First-principles data

With PET-OMat-S (machine-learned potential), we obtain for Al3GaN2P2 (Cmm2) a v_t (polycrystal) of 4.488 km s⁻¹ and a Θ_D (elastic) of 598.2 K.
With PET-OMAD-S (machine-learned potential), we obtain for HfZr5Ga3N3 (Cm) a v_t (polycrystal) of 3.207 km s⁻¹ and a Θ_D (elastic) of 423.9 K.
Calculations on YScIn2N4 (Cm) with PBEsol yield a v_t (polycrystal) of 3.903 km s⁻¹ and a Θ_D (elastic) of 553.7 K.
Calculations on Fe4AsP3Te4 (P1) with MACE-MPA-0 (machine-learned potential) yield a v_t (polycrystal) of 3.161 km s⁻¹ and a Θ_D (elastic) of 402.6 K.
Calculations on CsAuZnTe2 (Cmme) with PBEsol yield a v_t (polycrystal) of 0.876 km s⁻¹ and a Θ_D (elastic) of 91.45 K.
Calculations on ScTiFeRe3 (R3m) with MACE-MPA-0 (machine-learned potential) yield a v_t (polycrystal) of 2.651 km s⁻¹ and a Θ_D (elastic) of 350.2 K.
With SevenNet-l3i5 (machine-learned potential), we obtain for Ba2CoIr3Cu2 (Pm) a v_t (polycrystal) of 1.754 km s⁻¹ and a Θ_D (elastic) of 209.9 K.
Calculations on FePtAgNi5 (P4/mmm) with PBEsol yield a v_t (polycrystal) of 2.675 km s⁻¹ and a Θ_D (elastic) of 390.8 K.
With PBEsol, we obtain for Ba2Sr3LaCa6 (I4mm) a v_t (polycrystal) of 1.657 km s⁻¹ and a Θ_D (elastic) of 154.2 K.
With PBEsol, we obtain for Sn3Si7 (Imm2) a v_t (polycrystal) of 3.174 km s⁻¹ and a Θ_D (elastic) of 365.6 K.
With PBEsol, we obtain for CdPbSnS3 (Pmn2_1) a v_t (polycrystal) of 1.773 km s⁻¹, a Θ_D (elastic) of 207.3 K and a directional harmonic mean hole mass ⟨1/m_h*⟩⁻¹ of 0.348 m_0.
Calculations on Hf3Nb3Pd2 (Immm) with PBEsol yield a v_t (polycrystal) of 1.705 km s⁻¹ and a Θ_D (elastic) of 219.0 K.